formula  space group  method  result
V2CoRh  P4/mmm, #123  r²SCAN  interband ε2 (3 eV) 23; interband ε2 (5 eV) 9.0
ZrCu4Ge2  P42/mnm, #136  r²SCAN  interband ε2 (0.5 eV) 67; interband ε2 (0.75 eV) 40; interband ε2 (1 eV) 35; interband ε2 (1.25 eV) 28; interband ε2 (1.5 eV) 18; interband ε2 (2 eV) 17
Sc3Zr5N8  R-3m, #166  r²SCAN  interband ε2 (3 eV) 1.7; interband ε2 (5 eV) 5.4
Ti2Rh3Pd3  Pmmm, #47  r²SCAN  interband ε2 (0.5 eV) 35; interband ε2 (0.75 eV) 37; interband ε2 (1 eV) 29; interband ε2 (1.25 eV) 31; interband ε2 (1.5 eV) 48; interband ε2 (2 eV) 44
Pr2Ni5B4  C2/m, #12  r²SCAN  interband ε2 (0.5 eV) 42; interband ε2 (0.75 eV) 39; interband ε2 (1 eV) 33; interband ε2 (1.25 eV) 31; interband ε2 (1.5 eV) 25; interband ε2 (2 eV) 16
YRhB4  I4/mmm, #139  r²SCAN  interband ε2 (0.5 eV) 19; interband ε2 (0.75 eV) 25; interband ε2 (1 eV) 24; interband ε2 (1.25 eV) 19; interband ε2 (1.5 eV) 20; interband ε2 (2 eV) 20
MoPd3Cu2  P4/mmm, #123  r²SCAN  interband ε2 (3 eV) 16; interband ε2 (5 eV) 6.8
Pd8In2Sb  C2/m  r²SCAN  interband ε2 (0.5 eV) 59; interband ε2 (0.75 eV) 34; interband ε2 (1 eV) 20; interband ε2 (1.25 eV) 18; interband ε2 (1.5 eV) 15; interband ε2 (2 eV) 13
LaYAg2Bi4  P4mm, #99  r²SCAN+rVV10  interband ε2 (0.5 eV) 43; interband ε2 (0.75 eV) 20; interband ε2 (1 eV) 13; interband ε2 (1.25 eV) 14; interband ε2 (1.5 eV) 16; interband ε2 (2 eV) 22
Ca2Mg3Ni2  C2/m, #12  r²SCAN  interband ε2 (0.5 eV) 70; interband ε2 (0.75 eV) 44; interband ε2 (1 eV) 31; interband ε2 (1.25 eV) 24; interband ε2 (1.5 eV) 16; interband ε2 (2 eV) 13
PtInTeO6  P42nm, #102  r²SCAN  interband ε2 (0.5 eV) 23; interband ε2 (0.75 eV) 3.4; interband ε2 (1 eV) 7.3; interband ε2 (1.25 eV) 6.5; interband ε2 (1.5 eV) 2.7; interband ε2 (2 eV) 2.6
Sc4Ni2IrCu  R-3m  r²SCAN  interband ε2 (0.5 eV) 88; interband ε2 (0.75 eV) 43; interband ε2 (1 eV) 27; interband ε2 (1.25 eV) 14; interband ε2 (1.5 eV) 10; interband ε2 (2 eV) 8.4
Ti2Zn2Ga  Cmmm, #65  r²SCAN  interband ε2 (3 eV) 16; interband ε2 (5 eV) 9.3
MgRhGa2  Cmcm, #63  r²SCAN  interband ε2 (3 eV) 15; interband ε2 (5 eV) 9.9
Sr2Pd4As3P  P-4m2, #115  r²SCAN  interband ε2 (3 eV) 4.1; interband ε2 (5 eV) 6.1
CaPd4Ga2  P42/mnm, #136  r²SCAN  interband ε2 (3 eV) 9.0; interband ε2 (5 eV) 4.4
HfZr2CoCu2Al3  Amm2, #38  r²SCAN  interband ε2 (0.5 eV) 57; interband ε2 (0.75 eV) 39; interband ε2 (1 eV) 34; interband ε2 (1.25 eV) 27; interband ε2 (1.5 eV) 25; interband ε2 (2 eV) 19
Zr2Ni2Bi  P4/mbm  r²SCAN  interband ε2 (0.5 eV) 40; interband ε2 (0.75 eV) 46; interband ε2 (1 eV) 52; interband ε2 (1.25 eV) 33; interband ε2 (1.5 eV) 26; interband ε2 (2 eV) 25
La3GaO  P4/mmm, #123  r²SCAN  interband ε2 (3 eV) 8.4; interband ε2 (5 eV) 4.1
Mg9InBi2  P4/mmm, #123  r²SCAN  interband ε2 (3 eV) 10; interband ε2 (5 eV) 2.3
CuMn2S4  Fd-3m  r²SCAN  interband ε2 (0.5 eV) 31; interband ε2 (0.75 eV) 19; interband ε2 (1 eV) 13; interband ε2 (1.25 eV) 15; interband ε2 (1.5 eV) 11; interband ε2 (2 eV) 10
Sc2MgPd3  P-3m1, #164  r²SCAN  interband ε2 (3 eV) 6.1; interband ε2 (5 eV) 11
Ti4Nb4Rh  I4/mmm, #139  r²SCAN  interband ε2 (3 eV) 18; interband ε2 (5 eV) 11
La6SeCl8  R-3, #148  r²SCAN+rVV10  interband ε2 (3 eV) 3.5; interband ε2 (5 eV) 0.41
PdPtCuAl  Pmmm  r²SCAN  interband ε2 (3 eV) 11; interband ε2 (5 eV) 5.2
SrAu11Ge  C2/m  r²SCAN  interband ε2 (3 eV) 9.0; interband ε2 (5 eV) 5.2
La2BC2  C2/m, #12  r²SCAN  interband ε2 (3 eV) 4.5; interband ε2 (5 eV) 8.8
Y2ScMg6  P6/mmm, #191  r²SCAN  interband ε2 (3 eV) 6.8; interband ε2 (5 eV) 5.5
gray As  R-3m, #166  r²SCAN+rVV10  interband ε2 (3 eV) 25; interband ε2 (5 eV) 9.0
LaNi4In6  I-42m, #121  r²SCAN  interband ε2 (0.5 eV) 24; interband ε2 (0.75 eV) 35; interband ε2 (1 eV) 42; interband ε2 (1.25 eV) 32; interband ε2 (1.5 eV) 26; interband ε2 (2 eV) 33
Zr2Cu4As5  I4/mmm  r²SCAN  interband ε2 (0.5 eV) 51; interband ε2 (0.75 eV) 47; interband ε2 (1 eV) 42; interband ε2 (1.25 eV) 31; interband ε2 (1.5 eV) 29; interband ε2 (2 eV) 20
HfTa6Mo2  C2/m, #12  r²SCAN  interband ε2 (3 eV) 19; interband ε2 (5 eV) 15